First-principles data

Task: estimate the HSE06 result for a carbon–yttrium defect pair (C$_{\mathrm{O}}$–Y$_{\mathrm{Hf}}$) in monoclinic HfO$_{2}$ (remark: C_O–Y_Hf(+5) has rearranged away from the named sites; C_O–Y_Hf(+5) may not be converged).
Answer: metastable transition level above valence band (+5/+4) 2.83 eV and metastable transition level below conduction band (+5/+4) 2.85 eV